TiSnO4 in Cmmm by MACE-MPA-0 (machine-learned potential) => formation energy -2.48 eV per atom